Within Boltzmann equation in PET-MAD, on a structure that the potential relaxed and DFT didn't, CdGeN2 (space group I-42d) (temperature: 300, grain: 20) is found to have a coherence fraction κC/κL at 300 K (MLIP, BTE) of 0.71 %, a four-phonon scattering fraction for heat-carrying phonons at 300 K (BTE, MLIP) of 4.8 %, a phonon MFP at 50% of cumulative κL at 300 K from the Boltzmann transport equation with an MLIP of 282.5 nm, a 300 K lattice thermal conductivity (LTC) along a from the Peierls–Boltzmann equation using a machine-learned potential of 26.66 W/m·K, a κL along b at 300 K (BTE, MLIP) of 26.66 W/m·K and a c-axis lattice thermal conductivity at 300 K from the Boltzmann transport equation with a machine-learned potential of 23.39 W/m·K.
Within Boltzmann equation in PET-MAD, on a structure that the potential relaxed and DFT didn't, ScSe2 (space group C2/m) (temperature: 300) is found to have a coherence fraction κC/κL at 300 K (MLIP, BTE) of 2.60 %, a four-phonon scattering fraction for heat-carrying phonons at 300 K (BTE, MLIP) of 8.7 %, a phonon MFP at 50% of cumulative κL at 300 K from the Boltzmann transport equation with an MLIP of 20.9 nm, a 300 K lattice thermal conductivity (LTC) along a from the Peierls–Boltzmann equation using a machine-learned potential of 2.05 W/m·K, a κL along b at 300 K (BTE, MLIP) of 6.81 W/m·K and a c-axis lattice thermal conductivity at 300 K from the Boltzmann transport equation with a machine-learned potential of 6.05 W/m·K.
Within Boltzmann equation in PET-MAD, on a structure that the potential relaxed and DFT didn't, NaTaVCo2Sb3 (space group P3m1) (temperature: 300) is found to have a coherence fraction κC/κL at 300 K (MLIP, BTE) of 2.61 %, a four-phonon scattering fraction for heat-carrying phonons at 300 K (BTE, MLIP) of 7.3 %, a phonon MFP at 50% of cumulative κL at 300 K from the Boltzmann transport equation with an MLIP of 20.5 nm, a 300 K lattice thermal conductivity (LTC) along a from the Peierls–Boltzmann equation using a machine-learned potential of 4.95 W/m·K, a κL along b at 300 K (BTE, MLIP) of 4.95 W/m·K and a c-axis lattice thermal conductivity at 300 K from the Boltzmann transport equation with a machine-learned potential of 0.71 W/m·K.
NdSBr (space group P21/c) (temperature: 300) was studied in Boltzmann equation in PET-OMat, on a structure that the potential relaxed and DFT didn't, where its coherence fraction κC/κL at 300 K (MLIP, BTE) equals 10.00 %, its four-phonon scattering fraction for heat-carrying phonons at 300 K (BTE, MLIP) equals 8.0 %, its phonon MFP at 50% of cumulative κL at 300 K from the Boltzmann transport equation with an MLIP equals 6.5 nm, its 300 K lattice thermal conductivity (LTC) along a from the Peierls–Boltzmann equation using a machine-learned potential equals 1.10 W/m·K, its κL along b at 300 K (BTE, MLIP) equals 1.83 W/m·K and its c-axis lattice thermal conductivity at 300 K from the Boltzmann transport equation with a machine-learned potential equals 1.64 W/m·K.
Within Boltzmann equation in PET-MAD, on a structure that the potential relaxed and DFT didn't, half-Heusler VCoGe (temperature: 300) is found to have a coherence fraction κC/κL at 300 K (MLIP, BTE) of 0.34 %, a four-phonon scattering fraction for heat-carrying phonons at 300 K (BTE, MLIP) of 3.3 %, a phonon MFP at 50% of cumulative κL at 300 K from the Boltzmann transport equation with an MLIP of 55.1 nm, a 300 K lattice thermal conductivity (LTC) along a from the Peierls–Boltzmann equation using a machine-learned potential of 29.02 W/m·K, a κL along b at 300 K (BTE, MLIP) of 29.02 W/m·K and a c-axis lattice thermal conductivity at 300 K from the Boltzmann transport equation with a machine-learned potential of 29.02 W/m·K.
ThZr2GeO8 (space group P-421c) (temperature: 300) was studied in Boltzmann equation in PET-MAD, on a structure that the potential relaxed and DFT didn't, where its coherence fraction κC/κL at 300 K (MLIP, BTE) equals 11.63 %, its four-phonon scattering fraction for heat-carrying phonons at 300 K (BTE, MLIP) equals 3.6 %, its phonon MFP at 50% of cumulative κL at 300 K from the Boltzmann transport equation with an MLIP equals 16.1 nm, its 300 K lattice thermal conductivity (LTC) along a from the Peierls–Boltzmann equation using a machine-learned potential equals 4.79 W/m·K, its κL along b at 300 K (BTE, MLIP) equals 4.79 W/m·K and its c-axis lattice thermal conductivity at 300 K from the Boltzmann transport equation with a machine-learned potential equals 2.22 W/m·K.
Within Boltzmann equation in PET-MAD, on a structure that the potential relaxed and DFT didn't, Be2TiGeN4 (space group Pmn21) (temperature: 300, grain: 20) is found to have a coherence fraction κC/κL at 300 K (MLIP, BTE) of 0.76 %, a four-phonon scattering fraction for heat-carrying phonons at 300 K (BTE, MLIP) of 2.1 %, a phonon MFP at 50% of cumulative κL at 300 K from the Boltzmann transport equation with an MLIP of 91.7 nm, a 300 K lattice thermal conductivity (LTC) along a from the Peierls–Boltzmann equation using a machine-learned potential of 39.47 W/m·K, a κL along b at 300 K (BTE, MLIP) of 29.42 W/m·K and a c-axis lattice thermal conductivity at 300 K from the Boltzmann transport equation with a machine-learned potential of 31.41 W/m·K.
Within Boltzmann equation in PET-MAD, on a structure that the potential relaxed and DFT didn't, Cs2Hg2ZnSnAs4 (space group C222) (temperature: 300) is found to have a coherence fraction κC/κL at 300 K (MLIP, BTE) of 13.21 %, a four-phonon scattering fraction for heat-carrying phonons at 300 K (BTE, MLIP) of 20.8 %, a phonon MFP at 50% of cumulative κL at 300 K from the Boltzmann transport equation with an MLIP of 8.2 nm, a 300 K lattice thermal conductivity (LTC) along a from the Peierls–Boltzmann equation using a machine-learned potential of 0.72 W/m·K, a κL along b at 300 K (BTE, MLIP) of 0.24 W/m·K and a c-axis lattice thermal conductivity at 300 K from the Boltzmann transport equation with a machine-learned potential of 0.85 W/m·K.
yttrium oxide fluoride (YOF) (space group P21/c) (temperature: 300) was studied in Boltzmann equation in PET-MAD, on a structure that the potential relaxed and DFT didn't, where its coherence fraction κC/κL at 300 K (MLIP, BTE) equals 5.00 %, its four-phonon scattering fraction for heat-carrying phonons at 300 K (BTE, MLIP) equals 7.0 %, its phonon MFP at 50% of cumulative κL at 300 K from the Boltzmann transport equation with an MLIP equals 15.9 nm, its 300 K lattice thermal conductivity (LTC) along a from the Peierls–Boltzmann equation using a machine-learned potential equals 5.89 W/m·K, its κL along b at 300 K (BTE, MLIP) equals 7.61 W/m·K and its c-axis lattice thermal conductivity at 300 K from the Boltzmann transport equation with a machine-learned potential equals 10.00 W/m·K.
B1 yttrium(III) nitride (temperature: 300) was studied in Boltzmann equation in PET-MAD, on a structure that the potential relaxed and DFT didn't, where its coherence fraction κC/κL at 300 K (MLIP, BTE) equals 0.95 %, its four-phonon scattering fraction for heat-carrying phonons at 300 K (BTE, MLIP) equals 7.6 %, its phonon MFP at 50% of cumulative κL at 300 K from the Boltzmann transport equation with an MLIP equals 37.6 nm, its 300 K lattice thermal conductivity (LTC) along a from the Peierls–Boltzmann equation using a machine-learned potential equals 16.71 W/m·K, its κL along b at 300 K (BTE, MLIP) equals 16.71 W/m·K and its c-axis lattice thermal conductivity at 300 K from the Boltzmann transport equation with a machine-learned potential equals 16.71 W/m·K.
Mg2Sn3S8 (space group C2/m) (temperature: 300) was studied in Boltzmann equation in PET-MAD, on a structure that the potential relaxed and DFT didn't, where its coherence fraction κC/κL at 300 K (MLIP, BTE) equals 10.00 %, its four-phonon scattering fraction for heat-carrying phonons at 300 K (BTE, MLIP) equals 7.0 %, its phonon MFP at 50% of cumulative κL at 300 K from the Boltzmann transport equation with an MLIP equals 29.6 nm, its 300 K lattice thermal conductivity (LTC) along a from the Peierls–Boltzmann equation using a machine-learned potential equals 3.04 W/m·K, its κL along b at 300 K (BTE, MLIP) equals 4.19 W/m·K and its c-axis lattice thermal conductivity at 300 K from the Boltzmann transport equation with a machine-learned potential equals 1.24 W/m·K.
ZnBe3Te4 (space group P-43m) (temperature: 300) was studied in Boltzmann equation in PET-MAD, on a structure that the potential relaxed and DFT didn't, where its coherence fraction κC/κL at 300 K (MLIP, BTE) equals 0.83 %, its four-phonon scattering fraction for heat-carrying phonons at 300 K (BTE, MLIP) equals 8.8 %, its phonon MFP at 50% of cumulative κL at 300 K from the Boltzmann transport equation with an MLIP equals 204.7 nm, its 300 K lattice thermal conductivity (LTC) along a from the Peierls–Boltzmann equation using a machine-learned potential equals 26.73 W/m·K, its κL along b at 300 K (BTE, MLIP) equals 26.73 W/m·K and its c-axis lattice thermal conductivity at 300 K from the Boltzmann transport equation with a machine-learned potential equals 26.73 W/m·K.
Within Boltzmann equation in PET-MAD, on a structure that the potential relaxed and DFT didn't, zinc germanium dinitride (ZnGeN2) (space group Pmc21) (temperature: 300) is found to have a coherence fraction κC/κL at 300 K (MLIP, BTE) of 0.16 %, a four-phonon scattering fraction for heat-carrying phonons at 300 K (BTE, MLIP) of 3.7 %, a phonon MFP at 50% of cumulative κL at 300 K from the Boltzmann transport equation with an MLIP of 447.2 nm, a 300 K lattice thermal conductivity (LTC) along a from the Peierls–Boltzmann equation using a machine-learned potential of 83.32 W/m·K, a κL along b at 300 K (BTE, MLIP) of 66.94 W/m·K and a c-axis lattice thermal conductivity at 300 K from the Boltzmann transport equation with a machine-learned potential of 76.30 W/m·K.
Within Boltzmann equation in PET-MAD, on a structure that the potential relaxed and DFT didn't, ordered Mg0.5Zn0.5Te0.5Se0.5 (space group R3m) (temperature: 300) is found to have a coherence fraction κC/κL at 300 K (MLIP, BTE) of 0.46 %, a four-phonon scattering fraction for heat-carrying phonons at 300 K (BTE, MLIP) of 16.5 %, a phonon MFP at 50% of cumulative κL at 300 K from the Boltzmann transport equation with an MLIP of 129.0 nm, a 300 K lattice thermal conductivity (LTC) along a from the Peierls–Boltzmann equation using a machine-learned potential of 16.32 W/m·K, a κL along b at 300 K (BTE, MLIP) of 16.32 W/m·K and a c-axis lattice thermal conductivity at 300 K from the Boltzmann transport equation with a machine-learned potential of 12.67 W/m·K.
NaNbO2 (space group P-6m2) (temperature: 300) was studied in Boltzmann equation in PET-MAD, on a structure that the potential relaxed and DFT didn't, where its coherence fraction κC/κL at 300 K (MLIP, BTE) equals 0.35 %, its four-phonon scattering fraction for heat-carrying phonons at 300 K (BTE, MLIP) equals 7.3 %, its phonon MFP at 50% of cumulative κL at 300 K from the Boltzmann transport equation with an MLIP equals 52.2 nm, its 300 K lattice thermal conductivity (LTC) along a from the Peierls–Boltzmann equation using a machine-learned potential equals 39.67 W/m·K, its κL along b at 300 K (BTE, MLIP) equals 39.67 W/m·K and its c-axis lattice thermal conductivity at 300 K from the Boltzmann transport equation with a machine-learned potential equals 10.42 W/m·K.
Within Boltzmann equation in PET-MAD, on a structure that the potential relaxed and DFT didn't, AgBaCuSiTe4 (space group I-4) (temperature: 300) is found to have a coherence fraction κC/κL at 300 K (MLIP, BTE) of 30.59 %, a four-phonon scattering fraction for heat-carrying phonons at 300 K (BTE, MLIP) of 17.9 %, a phonon MFP at 50% of cumulative κL at 300 K from the Boltzmann transport equation with an MLIP of 7.6 nm, a 300 K lattice thermal conductivity (LTC) along a from the Peierls–Boltzmann equation using a machine-learned potential of 0.66 W/m·K, a κL along b at 300 K (BTE, MLIP) of 0.66 W/m·K and a c-axis lattice thermal conductivity at 300 K from the Boltzmann transport equation with a machine-learned potential of 0.36 W/m·K.
Within Boltzmann equation in PET-MAD, on a structure that the potential relaxed and DFT didn't, NaTlZn3O4 (space group P21/c) (temperature: 300) is found to have a coherence fraction κC/κL at 300 K (MLIP, BTE) of 48.39 %, a four-phonon scattering fraction for heat-carrying phonons at 300 K (BTE, MLIP) of 10.5 %, a phonon MFP at 50% of cumulative κL at 300 K from the Boltzmann transport equation with an MLIP of 1.8 nm, a 300 K lattice thermal conductivity (LTC) along a from the Peierls–Boltzmann equation using a machine-learned potential of 0.79 W/m·K, a κL along b at 300 K (BTE, MLIP) of 0.76 W/m·K and a c-axis lattice thermal conductivity at 300 K from the Boltzmann transport equation with a machine-learned potential of 0.96 W/m·K.
ZrCuSiAs-type LaZnAsO (space group P4/nmm) (temperature: 300) was studied in Boltzmann equation in PET-MAD, on a structure that the potential relaxed and DFT didn't, where its coherence fraction κC/κL at 300 K (MLIP, BTE) equals 2.48 %, its four-phonon scattering fraction for heat-carrying phonons at 300 K (BTE, MLIP) equals 7.0 %, its phonon MFP at 50% of cumulative κL at 300 K from the Boltzmann transport equation with an MLIP equals 20.8 nm, its 300 K lattice thermal conductivity (LTC) along a from the Peierls–Boltzmann equation using a machine-learned potential equals 7.46 W/m·K, its κL along b at 300 K (BTE, MLIP) equals 7.46 W/m·K and its c-axis lattice thermal conductivity at 300 K from the Boltzmann transport equation with a machine-learned potential equals 2.44 W/m·K.
Within Boltzmann equation in PET-MAD, on a structure that the potential relaxed and DFT didn't, ZnBeTe2 (space group P-4m2) (temperature: 300) is found to have a coherence fraction κC/κL at 300 K (MLIP, BTE) of 0.46 %, a four-phonon scattering fraction for heat-carrying phonons at 300 K (BTE, MLIP) of 9.2 %, a phonon MFP at 50% of cumulative κL at 300 K from the Boltzmann transport equation with an MLIP of 341.2 nm, a 300 K lattice thermal conductivity (LTC) along a from the Peierls–Boltzmann equation using a machine-learned potential of 22.35 W/m·K, a κL along b at 300 K (BTE, MLIP) of 22.35 W/m·K and a c-axis lattice thermal conductivity at 300 K from the Boltzmann transport equation with a machine-learned potential of 16.46 W/m·K.
YPS (space group Pnma) (temperature: 300) was studied in Boltzmann equation in PET-MAD, on a structure that the potential relaxed and DFT didn't, where its coherence fraction κC/κL at 300 K (MLIP, BTE) equals 3.93 %, its four-phonon scattering fraction for heat-carrying phonons at 300 K (BTE, MLIP) equals 4.7 %, its phonon MFP at 50% of cumulative κL at 300 K from the Boltzmann transport equation with an MLIP equals 24.3 nm, its 300 K lattice thermal conductivity (LTC) along a from the Peierls–Boltzmann equation using a machine-learned potential equals 6.14 W/m·K, its κL along b at 300 K (BTE, MLIP) equals 8.53 W/m·K and its c-axis lattice thermal conductivity at 300 K from the Boltzmann transport equation with a machine-learned potential equals 3.39 W/m·K.
Within Boltzmann equation in PET-OMat, on a structure that the potential relaxed and DFT didn't, GdYO3 (space group R-3) (temperature: 300) is found to have a coherence fraction κC/κL at 300 K (MLIP, BTE) of 4.27 %, a four-phonon scattering fraction for heat-carrying phonons at 300 K (BTE, MLIP) of 3.3 %, a phonon MFP at 50% of cumulative κL at 300 K from the Boltzmann transport equation with an MLIP of 76.0 nm, a 300 K lattice thermal conductivity (LTC) along a from the Peierls–Boltzmann equation using a machine-learned potential of 7.97 W/m·K, a κL along b at 300 K (BTE, MLIP) of 7.97 W/m·K and a c-axis lattice thermal conductivity at 300 K from the Boltzmann transport equation with a machine-learned potential of 7.30 W/m·K.
Within Boltzmann equation in PET-MAD, on a structure that the potential relaxed and DFT didn't, SrPd3O6 (space group Cmmm) (temperature: 300) is found to have a coherence fraction κC/κL at 300 K (MLIP, BTE) of 0.78 %, a four-phonon scattering fraction for heat-carrying phonons at 300 K (BTE, MLIP) of 5.7 %, a phonon MFP at 50% of cumulative κL at 300 K from the Boltzmann transport equation with an MLIP of 131.7 nm, a 300 K lattice thermal conductivity (LTC) along a from the Peierls–Boltzmann equation using a machine-learned potential of 27.87 W/m·K, a κL along b at 300 K (BTE, MLIP) of 24.93 W/m·K and a c-axis lattice thermal conductivity at 300 K from the Boltzmann transport equation with a machine-learned potential of 30.67 W/m·K.
Within Boltzmann equation in PET-MAD, on a structure that the potential relaxed and DFT didn't, cadmium tin diphosphide (CdSnP2) (space group P-4m2) (temperature: 300) is found to have a coherence fraction κC/κL at 300 K (MLIP, BTE) of 0.12 %, a four-phonon scattering fraction for heat-carrying phonons at 300 K (BTE, MLIP) of 18.8 %, a phonon MFP at 50% of cumulative κL at 300 K from the Boltzmann transport equation with an MLIP of 212.4 nm, a 300 K lattice thermal conductivity (LTC) along a from the Peierls–Boltzmann equation using a machine-learned potential of 21.40 W/m·K, a κL along b at 300 K (BTE, MLIP) of 21.40 W/m·K and a c-axis lattice thermal conductivity at 300 K from the Boltzmann transport equation with a machine-learned potential of 20.14 W/m·K. When CdSnP2 (chalcopyrite, I-42d) is measured, the thermal conductivity is 14 W/(m K) (300 K).
NaCoGe2O6 (space group P-31m) (temperature: 300) was studied in Boltzmann equation in PET-MAD, on a structure that the potential relaxed and DFT didn't, where its coherence fraction κC/κL at 300 K (MLIP, BTE) equals 2.85 %, its four-phonon scattering fraction for heat-carrying phonons at 300 K (BTE, MLIP) equals 11.2 %, its phonon MFP at 50% of cumulative κL at 300 K from the Boltzmann transport equation with an MLIP equals 33.5 nm, its 300 K lattice thermal conductivity (LTC) along a from the Peierls–Boltzmann equation using a machine-learned potential equals 21.10 W/m·K, its κL along b at 300 K (BTE, MLIP) equals 21.10 W/m·K and its c-axis lattice thermal conductivity at 300 K from the Boltzmann transport equation with a machine-learned potential equals 1.88 W/m·K.
Ag4ZnP12 (space group P21) (temperature: 300) was studied in Boltzmann equation in PET-MAD, on a structure that the potential relaxed and DFT didn't, where its coherence fraction κC/κL at 300 K (MLIP, BTE) equals 38.00 %, its four-phonon scattering fraction for heat-carrying phonons at 300 K (BTE, MLIP) equals 16.0 %, its phonon MFP at 50% of cumulative κL at 300 K from the Boltzmann transport equation with an MLIP equals 2.5 nm, its 300 K lattice thermal conductivity (LTC) along a from the Peierls–Boltzmann equation using a machine-learned potential equals 0.37 W/m·K, its κL along b at 300 K (BTE, MLIP) equals 0.60 W/m·K and its c-axis lattice thermal conductivity at 300 K from the Boltzmann transport equation with a machine-learned potential equals 0.67 W/m·K.
AlCrO3 (space group R-3) (temperature: 300) was studied in Boltzmann equation in PET-OMat, on a structure that the potential relaxed and DFT didn't, where its coherence fraction κC/κL at 300 K (MLIP, BTE) equals 1.49 %, its four-phonon scattering fraction for heat-carrying phonons at 300 K (BTE, MLIP) equals 2.6 %, its phonon MFP at 50% of cumulative κL at 300 K from the Boltzmann transport equation with an MLIP equals 58.2 nm, its 300 K lattice thermal conductivity (LTC) along a from the Peierls–Boltzmann equation using a machine-learned potential equals 26.49 W/m·K, its κL along b at 300 K (BTE, MLIP) equals 26.49 W/m·K and its c-axis lattice thermal conductivity at 300 K from the Boltzmann transport equation with a machine-learned potential equals 28.41 W/m·K.
Within Boltzmann equation in PET-MAD, on a structure that the potential relaxed and DFT didn't, LiIn4P3TeS (space group R3m) (temperature: 300) is found to have a coherence fraction κC/κL at 300 K (MLIP, BTE) of 0.50 %, a four-phonon scattering fraction for heat-carrying phonons at 300 K (BTE, MLIP) of 15.5 %, a phonon MFP at 50% of cumulative κL at 300 K from the Boltzmann transport equation with an MLIP of 114.4 nm, a 300 K lattice thermal conductivity (LTC) along a from the Peierls–Boltzmann equation using a machine-learned potential of 19.65 W/m·K, a κL along b at 300 K (BTE, MLIP) of 19.65 W/m·K and a c-axis lattice thermal conductivity at 300 K from the Boltzmann transport equation with a machine-learned potential of 1.68 W/m·K.
YNb3O6 (space group R32) (temperature: 300) was studied in Boltzmann equation in PET-MAD, on a structure that the potential relaxed and DFT didn't, where its coherence fraction κC/κL at 300 K (MLIP, BTE) equals 0.63 %, its four-phonon scattering fraction for heat-carrying phonons at 300 K (BTE, MLIP) equals 2.8 %, its phonon MFP at 50% of cumulative κL at 300 K from the Boltzmann transport equation with an MLIP equals 67.6 nm, its 300 K lattice thermal conductivity (LTC) along a from the Peierls–Boltzmann equation using a machine-learned potential equals 33.58 W/m·K, its κL along b at 300 K (BTE, MLIP) equals 33.58 W/m·K and its c-axis lattice thermal conductivity at 300 K from the Boltzmann transport equation with a machine-learned potential equals 18.40 W/m·K.
RbBiS2 (space group C2/c) (temperature: 300) was studied in Boltzmann equation in PET-MAD, on a structure that the potential relaxed and DFT didn't, where its coherence fraction κC/κL at 300 K (MLIP, BTE) equals 13.41 %, its four-phonon scattering fraction for heat-carrying phonons at 300 K (BTE, MLIP) equals 13.5 %, its phonon MFP at 50% of cumulative κL at 300 K from the Boltzmann transport equation with an MLIP equals 10.1 nm, its 300 K lattice thermal conductivity (LTC) along a from the Peierls–Boltzmann equation using a machine-learned potential equals 0.76 W/m·K, its κL along b at 300 K (BTE, MLIP) equals 0.55 W/m·K and its c-axis lattice thermal conductivity at 300 K from the Boltzmann transport equation with a machine-learned potential equals 1.31 W/m·K.
BaCu2GeO4 (space group I41/acd) (temperature: 300) was studied in Boltzmann equation in PET-MAD, on a structure that the potential relaxed and DFT didn't, where its coherence fraction κC/κL at 300 K (MLIP, BTE) equals 30.86 %, its four-phonon scattering fraction for heat-carrying phonons at 300 K (BTE, MLIP) equals 9.7 %, its phonon MFP at 50% of cumulative κL at 300 K from the Boltzmann transport equation with an MLIP equals 6.8 nm, its 300 K lattice thermal conductivity (LTC) along a from the Peierls–Boltzmann equation using a machine-learned potential equals 1.23 W/m·K, its κL along b at 300 K (BTE, MLIP) equals 1.23 W/m·K and its c-axis lattice thermal conductivity at 300 K from the Boltzmann transport equation with a machine-learned potential equals 2.01 W/m·K.
Within Boltzmann equation in PET-MAD, on a structure that the potential relaxed and DFT didn't, ZnGa3ON3 (space group Pmn21) (temperature: 300) is found to have a coherence fraction κC/κL at 300 K (MLIP, BTE) of 0.51 %, a four-phonon scattering fraction for heat-carrying phonons at 300 K (BTE, MLIP) of 5.1 %, a phonon MFP at 50% of cumulative κL at 300 K from the Boltzmann transport equation with an MLIP of 272.5 nm, a 300 K lattice thermal conductivity (LTC) along a from the Peierls–Boltzmann equation using a machine-learned potential of 50.18 W/m·K, a κL along b at 300 K (BTE, MLIP) of 50.88 W/m·K and a c-axis lattice thermal conductivity at 300 K from the Boltzmann transport equation with a machine-learned potential of 52.11 W/m·K.
Within Boltzmann equation in PET-MAD, on a structure that the potential relaxed and DFT didn't, Ca2LuTaO6 (space group P21) (temperature: 300) is found to have a coherence fraction κC/κL at 300 K (MLIP, BTE) of 37.07 %, a four-phonon scattering fraction for heat-carrying phonons at 300 K (BTE, MLIP) of 8.1 %, a phonon MFP at 50% of cumulative κL at 300 K from the Boltzmann transport equation with an MLIP of 18.3 nm, a 300 K lattice thermal conductivity (LTC) along a from the Peierls–Boltzmann equation using a machine-learned potential of 1.82 W/m·K, a κL along b at 300 K (BTE, MLIP) of 1.71 W/m·K and a c-axis lattice thermal conductivity at 300 K from the Boltzmann transport equation with a machine-learned potential of 1.56 W/m·K.